DFT results

We ran harmonic transition-state theory on rev-vdW-DF2 on the reaction Al(Me-amd)I* → AlI* + Me-amd* on Al/Cu-terminated η2-CuAl(001) (axes b < c < a) (Me-amd: N,N'-dimethylacetamidinate) (remark: this method missed its lab check on barriers; the saddle has no imaginary mode on a rigid slab) and found that its log10 k_fwd (s⁻¹) at 200 °C is 3.4, its log10 k_fwd (s⁻¹) at 300 °C is 5.3, its log10 k_fwd (s⁻¹) at 400 °C is 6.6 and its log10(k_rev/s⁻¹) at 300 °C, per site at unit coverages is 6.7. We ran harmonic transition-state theory on rev-vdW-DF2 on the reaction Co(tmeda)Cl2* → Co(tmeda)Cl* + Cl* on Si-terminated CoSi2(111) precovered with 6.1 I per nm² (1.49 nm² cell, tmeda: tetramethylethylenediamine) (remark: this method missed its lab check on clean surfaces' barriers; an adsorbed state may be short-lived; the layer rearranges into a higher form than its reference, and a lower one may exist; the search may have missed a lower arrangement of the layer; no saddle, and the path may rise further; may be too fast, as any rise to the separated fragments isn't counted) and found that its log10 k_fwd (s⁻¹) at 200 °C is 6.1, its log10 k_fwd (s⁻¹) at 300 °C is 7.2 and its log10 k_fwd (s⁻¹) at 400 °C is 7.9. We ran harmonic transition-state theory on rev-vdW-DF2 on the reaction Rh(MeCp)(chd)* → Rh(chd)* + (MeCp)* on Rh(111) precovered with 5.7 NH per nm² (1.57 nm² cell, chd: 1,3-cyclohexadiene) (remark: this method missed its lab check on clean surfaces' barriers; the barrier may be far too high, as the path may not begin at the reactant's lowest pose; DFT didn't follow the whole path; may be too fast, as any rise to the separated fragments isn't counted) and found that its log10 k_fwd (s⁻¹) at 200 °C is -3.9, its log10 k_fwd (s⁻¹) at 300 °C is -1.1, its log10 k_fwd (s⁻¹) at 400 °C is 0.8 and its log10(reaction probability per collision from the gas) at 300 °C, site blocking by the layer ignored is -11.6. When the reaction Ru(CH2CHCHCH2)(PhEt)* → Ru(PhEt)* + CH2CHCHCH2* on Ru(0001) precovered with 7.5 O per nm² (1.59 nm² cell, PhEt: ethylbenzene) is calculated with harmonic transition-state theory on r2SCAN+rVV10//rev-vdW-DF2 (remark: the same calculation in rev-vdW-DF2 missed its lab check on clean surfaces' barriers; an adsorbate's ring lies on the surface, and has nearly left its metal; an adsorbed state may be short-lived; the barrier may be far too high, as the path may not begin at the reactant's lowest pose; DFT didn't follow the whole path; the saddle is mainly another motion than the bond's breaking; may be too fast, as any rise to the separated fragments isn't counted), the log10 k_fwd (s⁻¹) at 200 °C is -11.0, the log10 k_fwd (s⁻¹) at 300 °C is -6.4 and the log10 k_fwd (s⁻¹) at 400 °C is -3.2. We ran harmonic transition-state theory on optB88-vdW//rev-vdW-DF2 on the reaction Co(CO)3(NO)* → Co(CO)2(NO)* + CO* on Al/Co-terminated CoAl(110) precovered with 14.3 Al per nm² (0.91 nm² cell) (remark: the same calculation in rev-vdW-DF2 missed its lab check on clean surfaces' barriers; the surface itself rearranges; the layer rearranges into a lower form than its reference; an adsorbed state may be short-lived; only an estimate, as no saddle converged; may be too fast, as any rise to the separated fragments isn't counted) and found that its log10 k_fwd (s⁻¹) at 200 °C is 10.9, its log10 k_fwd (s⁻¹) at 300 °C is 11.3 and its log10 k_fwd (s⁻¹) at 400 °C is 11.5. When the reaction Ni(Cp)* → Ni* + (Cp)* on Al-terminated Ni2Al3(10-11) is calculated with harmonic transition-state theory on RPBE//rev-vdW-DF2 (remark: a much lower path may exist), the log10 k_fwd (s⁻¹) at 200 °C is -5.6, the log10 k_fwd (s⁻¹) at 300 °C is -2.6, the log10 k_fwd (s⁻¹) at 400 °C is -0.4 and the log10(k_rev/s⁻¹) at 300 °C, per site at unit coverages is 5.7. We ran harmonic transition-state theory on rev-vdW-DF2 on H2(ad) → 2 H(ad) on Ir(211) (EtCp precoverage: 2.2 nm⁻²) (surface cell area 1.82 nm²) (remark: this method missed its lab check on clean surfaces' barriers; the saddle is mainly another motion than the bond's breaking) and found that its log10 k_fwd (s⁻¹) at 200 °C is 10.5, its log10 k_fwd (s⁻¹) at 300 °C is 10.6, its log10 k_fwd (s⁻¹) at 400 °C is 10.7 and its log10(k_rev/s⁻¹) at 300 °C, per site at unit coverages is 2.1. When the reaction Ni(EtCp)* → Ni* + (EtCp)* on Ni/Si-terminated NiSi(010) (axes b < a < c) is calculated with harmonic transition-state theory on RPBE//rev-vdW-DF2, the log10 k_fwd (s⁻¹) at 200 °C is 5.0, the log10 k_fwd (s⁻¹) at 300 °C is 6.4, the log10 k_fwd (s⁻¹) at 400 °C is 7.4 and the log10(k_rev/s⁻¹) at 300 °C, per site at unit coverages is 5.6. We ran harmonic transition-state theory on rev-vdW-DF2 on the reaction MoF6* → MoF5* + F* on Mo(321) precovered with 10.8 NH per nm² (1.11 nm² cell) (remark: this method missed its lab check on clean surfaces' barriers; the layer rearranges into a higher form than its reference, and a lower one may exist; may be too fast, as any rise to the separated fragments isn't counted; further bonds break past the saddle) and found that its log10 k_fwd (s⁻¹) at 200 °C is -0.3, its log10 k_fwd (s⁻¹) at 300 °C is 1.6, its log10 k_fwd (s⁻¹) at 400 °C is 3.0 and its log10(reaction probability per collision from the gas) at 300 °C, site blocking by the layer ignored is 0.0. We ran harmonic transition-state theory on r2SCAN+rVV10//rev-vdW-DF2 on the reaction Al(N(CH3)2)3Cl* → Al(N(CH3)2)3* + Cl* on Al/Cu-terminated θ-CuAl2(101) (remark: the same calculation in rev-vdW-DF2 missed its lab check on barriers; the surface itself rearranges) and found that its log10 k_fwd (s⁻¹) at 200 °C is 5.4, its log10 k_fwd (s⁻¹) at 300 °C is 6.9 and its log10 k_fwd (s⁻¹) at 400 °C is 8.0. We ran harmonic transition-state theory on RPBE//rev-vdW-DF2 on the rearrangement cyclo[C(CH3)N(CH3)SiHN(CH3)]* → SiHN(C(CH3)(NCH3))(CH3)* on Co (0001) (remark: DFT didn't follow the whole path) and found that its log10 k_fwd (s⁻¹) at 200 °C is 10.3, its log10 k_fwd (s⁻¹) at 300 °C is 10.8, its log10 k_fwd (s⁻¹) at 400 °C is 11.1 and its log10(k_rev/s⁻¹) at 300 °C is 7.4. When the reaction CH4* → CH3* + H* on Al-terminated γ-TiAl(110) precovered with 10.2 CH3 per nm² (surface cell area 1.37 nm²) is calculated with harmonic transition-state theory on RPBE//rev-vdW-DF2 (remark: the surface itself rearranges; the layer rearranges into a lower form than its reference; the layer has a lower arrangement that the search missed; counts from the reactant's rearranged layer; may include a further rebuilding of the surface), the log10 k_fwd (s⁻¹) at 200 °C is -21.3, the log10 k_fwd (s⁻¹) at 300 °C is -16.0 and the log10 k_fwd (s⁻¹) at 400 °C is -12.2. We ran harmonic transition-state theory on rev-vdW-DF2 on the reaction Hf(CH3NCH2)(N(CH3)2)2(Cp)* → Hf(N(CH3)2)2(Cp)* + CH3NCH2* on Hf/N-terminated HfN(100) (remark: this method missed its lab check on barriers; only an estimate, as no saddle converged) and found that its log10 k_fwd (s⁻¹) at 200 °C is 1.0, its log10 k_fwd (s⁻¹) at 300 °C is 2.9, its log10 k_fwd (s⁻¹) at 400 °C is 4.2 and its log10(k_rev/s⁻¹) at 300 °C, per site at unit coverages is 2.8. When the elementary step SiF2CH3* + * → SiFCH3* + F* on tetragonal WSi2(112) with Si termination is calculated with harmonic transition-state theory on RPBE//rev-vdW-DF2 (remark: the surface itself rearranges; the barrier may be far too high, as the top wasn't joined to the reactant; no saddle, as the path falls straight to the products), the log10 k_fwd (s⁻¹) at 200 °C is 4.5, the log10 k_fwd (s⁻¹) at 300 °C is 5.7, the log10 k_fwd (s⁻¹) at 400 °C is 6.7 and the log10(k_rev/s⁻¹) at 300 °C, per site at unit coverages is 6.4. We ran harmonic transition-state theory on r2SCAN+rVV10//rev-vdW-DF2 on the reaction Ni(PF3)4* → Ni(PF3)3* + PF3* on Al/Ni-terminated NiAl(110) precovered with 7.3 CH3 per nm² (surface cell area 1.64 nm²) (remark: the same calculation in rev-vdW-DF2 missed its lab check on clean surfaces' barriers; may be too fast, as any rise to the separated fragments isn't counted) and found that its log10 k_fwd (s⁻¹) at 200 °C is -1.8, its log10 k_fwd (s⁻¹) at 300 °C is 1.0, its log10 k_fwd (s⁻¹) at 400 °C is 2.9 and its log10(reaction probability per collision from the gas) at 300 °C, site blocking by the layer ignored is -10.6. We ran harmonic transition-state theory on rev-vdW-DF2 on MoI4* → MoI3* + I* on Cl-precovered, Si-terminated Mo3Si(110) (7.4 Cl/nm²) (surface cell area 1.35 nm²) (remark: this method missed its lab check on clean surfaces' barriers; the layer rearranges into a higher form than its reference, and a lower one may exist; may be too fast, as any rise to the separated fragments isn't counted) and found that its log10 k_fwd (s⁻¹) at 200 °C is 9.1, its log10 k_fwd (s⁻¹) at 300 °C is 9.7 and its log10 k_fwd (s⁻¹) at 400 °C is 10.1.